According to PBEsol+SOC, Co4LiGaGe2 in P4/mmm (1 + 1 superlattice) has a DOS within ~0.4 eV of EF of 0.603 states/eV per atom.
According to r²SCAN, Y₃AsTe₂ in No. 164 has a calculated band gap of 0.00 eV.
At the GGA-PBEsol level, Sc₃CuPt in No. 13 (2 + 2 superlattice) shows a DOS within ~0.4 eV of EF of 0.954 states/eV per atom.
At the GGA-PBEsol level, Mn₂NiPdAl₄ in No. 47 (2 + 2 superlattice) shows a magnetic moment per atom of 0.50 μB/atom.